Computed values

| Crystal | Space group | Functional | Remark | Result |
|---|---|---|---|---|
| amorphous SiO<sub>2</sub>/HfO<sub>2</sub> gate stack with 75% Pb–25% Nb oxide dipole layer | - | r2SCAN meta-GGA | a learned potential made the glass | V<sub>th</sub> shift -0.661 V; thickness increase 3.16 Å; relative energy per cation (crystalline oxide = 0) -0.407 eV |
| CaPtF<sub>6</sub>(01-12) (R-3) covered by MoO<sub>2</sub>(100) (P2<sub>1</sub>/c) | - | r2SCAN+rVV10 | - | d<sub>min</sub> (film–substrate) 2.04 Å; interfacial dipole shift -1.95 eV |
| La<sub>2</sub>H<sub>4</sub>Br | R-3m, #166 | r2SCAN+rVV10 | - | calculated E<sub>g</sub> 0.0 eV |
| Mn<sub>3</sub>MgTbCa<sub>2</sub>As<sub>3</sub>O<sub>3</sub> | P4/nmm, #129 | r2SCAN meta-GGA | 4f moments left out | largest site-resolved magnetic moment 3.81 μ_B; spontaneous magnetization 0.00 T; energy of the lowest non-ferromagnetic order relative to the ferromagnetic state -520 meV per magnetic atom |